| formula | symmetry | functional | result |
|---|---|---|---|
| γ′-Fe4N | - | DFT-r2SCAN | L* 74; a* (CIELAB colour) 3; CIELAB b* (+ yellow, − blue) 1; CIELAB chroma 3 |
| CaDyCuTe3 | P2_1/m, No. 11 | r2SCAN+rVV10 | minimum Cu–Te interatomic distance 2.67 Å; minimum Dy–Te interatomic distance 3.00 Å; minimum Ca–Te interatomic distance 3.17 Å |
| Ra2MnB6O12 | R-3, No. 148 | r2SCAN+SOC | magneto-crystalline anisotropy energy density K_MCA 0.021 MJ/m³; magnetic anisotropy energy (MAE) 0.033 meV per magnetic atom; μ₀M_spin 0.23 T |
| LaMgPd6 | P4/mmm, No. 123 | DFT-r2SCAN | lanthanum 5d occupation number per atom 2.2; occupied La 5d band centre relative to E_F -2.87 eV; lanthanum 4f occupation number per atom 0.3; occupied La 4f band centre relative to E_F -2.25 eV; palladium 4d occupation number per atom 9.4; occupied Pd 4d band centre relative to E_F -2.44 eV |
| MgPd2ZnGa | P2_1/m, No. 11 | DFT-r2SCAN | width of the hyperbolic region 0.00 eV; mean ε2 over 800–2500 nm (interband only, no Drude term) 30 |
| Y8Cu7MgO20 | P1, No. 1 | r2SCAN+U | magnetic moment 0.03 μB per atom |
| Fe2NiSi | I4/mmm, No. 139 | DFT-r2SCAN | real part of the dielectric function at 633 nm -5.7; imaginary part of the dielectric constant at a wavelength of 633 nm 22 |
| Y4AuZn2Al | R-3m | DFT-r2SCAN | intraband plasma frequency 3.66 eV; Fermi velocity v_F (rms) 4.47 ×10⁵ m/s; bulk resistivity × electron mean free path 17.4 ×10⁻¹⁶ Ω m²; minimum plasma energy ħω_p 3.40 eV; largest principal plasma frequency 3.79 eV; ρ × λ (best axis) 16.1 ×10⁻¹⁶ Ω m² |